Compound; Space group; Case; Theory; Remark; Density of states within about 0.4 eV of the Fermi level [states/eV per atom]
N1 Pt1 Ti2 V1; Cmmm, #65; -; PBEsol; doubtful: it relaxed to a cell whose proportions differ from the given one's by over 8%; 0.816
Ag3 Ga1 Mg4; P4/mmm, #123; Cd_Ag defect (site 2 of 2), substituted fraction x = 1/12; r2SCAN; doubtful; 0.269